Calculated properties

wurtzite GaN, In incorporated on the Ga sublattice paired with Zn incorporated on the Ga sublattice (InGa–ZnGa), charge 0, spin 1/2, about Cs symmetry, nucleus: Ga with 4 N at 1.94 to 1.96 Å, 1.94 Å from the atom with the most spin
functional: HSE
remark: the isotropic part lacks core polarization
⁶⁹Ga A-tensor eigenvalue of least magnitude: -70.0 MHz
intermediate-magnitude principal value of the ⁶⁹Ga hyperfine tensor: -71.4 MHz
largest-magnitude principal value of the ⁶⁹Ga hyperfine tensor: -73.3 MHz